Simulation summary

(100) Br1 H1 S1 Tl2 surface (P2_1/m), 12.0 Å thick by LDA (remark: doubtful: it includes the strain energy of another functional's geometry) -> surface energy γ 0.22 J/m²
(110) Ag1 Au2 Zn1 surface (P4/mmm), 4.2 Å thick by r2SCAN+SOC -> surface energy γ 0.97 J/m²
La3PAs2 (Immm), (100) surface, 8.6 Å film by PET-MAD-S 1.6 (machine-learned potential) -> surface energy γ 1.24 J/m²
(010) Co1 Ni5 Zn6 surface (Cmmm), 5.8 Å thick by r²SCAN -> surface energy γ 1.79 J/m²
Ba2AgSi (R3m), (11-20) surface, 6.8 Å film by HSE06 (remark: doubtful: it includes the strain energy of another functional's geometry) -> surface energy γ 0.53 J/m²
Co2NiAl4 (R3m), (11-20) surface, 6.8 Å film by AM05 (remark: doubtful: it includes the strain energy of another functional's geometry) -> surface energy γ 2.05 J/m²
(010) Cu2 Hf1 S3 surface (P2_1/m), 7.3 Å thick by r²SCAN -> surface energy γ 0.51 J/m²
(11-20) Hf1 N1 Zr1 surface (P3m1), 14.5 Å thick by PBEsol -> surface energy γ 2.25 J/m²
Sr2Pd4P3 (I-4m2), (100) surface, 8.4 Å film by PET-OMat-S (machine-learned potential) -> surface energy γ 0.95 J/m²
Co2AlSi2 (P-3m1), (10-10) surface, 13.5 Å film by PBEsol -> surface energy γ 2.55 J/m²
(101) Ru5 Si4 Ta1 surface (P4/mmm), 8.6 Å thick by r²SCAN -> surface energy γ 2.78 J/m²
(100) Ti1 V5 surface (Cmmm), 8.6 Å thick by HSE03 (remark: doubtful: it includes the strain energy of another functional's geometry) -> surface energy γ 2.40 J/m²
(100) Fe1 Ni8 Pt2 surface (C2/m), 6.2 Å thick by EAM (force field) -> surface energy γ 2.96 J/m²
MnBiSe2Br (Pnma), (001) surface, 12.7 Å film by MACE-MPA-0 (machine-learned potential) (remark: not the ground state) -> surface energy γ 0.25 J/m²
(010) Ca2 In1 Zn3 surface (Cm), 4.5 Å thick by HSE06 (remark: doubtful: it includes the strain energy of another functional's geometry) -> surface energy γ 0.84 J/m²
(010) In2 Pd2 Rh1 Sn1 Y3 surface (Amm2), 19.7 Å thick by HSE12s (remark: doubtful: it includes the strain energy of another functional's geometry) -> surface energy γ 1.38 J/m²
(010) Al1 As3 In2 surface (Imm2), 18.9 Å thick by LDA (remark: doubtful: it includes the strain energy of another functional's geometry) -> surface energy γ 0.66 J/m²
(10-10) Co2 Pd1 surface (P-62m), 7.8 Å thick by PBEsol -> surface energy γ 2.29 J/m²
(10-11) Hf6 Zn7 surface (R-3m), 13.3 Å thick by SevenNet-0 (machine-learned potential) -> surface energy γ 1.61 J/m²
(11-20) H3 Li1 Mg1 surface (R-3), 7.4 Å thick by r²SCAN -> surface energy γ 0.63 J/m²
(11-20) Au3 Pd1 Sn6 surface (P3m1), 6.8 Å thick by r²SCAN -> surface energy γ 0.59 J/m²
(11-20) Co4 Rh3 surface (R3m), 6.5 Å thick by MACE-MPA-0 (machine-learned potential) -> surface energy γ 2.24 J/m²
Mn6Co5Pt (Immm), (001) surface, 6.1 Å film by HISS (remark: doubtful: it includes the strain energy of another functional's geometry) -> surface energy γ 1.04 J/m²
V5Ru6Si (Cmmm), (010) surface, 6.3 Å film by MACE-MPA-0 (machine-learned potential) -> surface energy γ 2.28 J/m²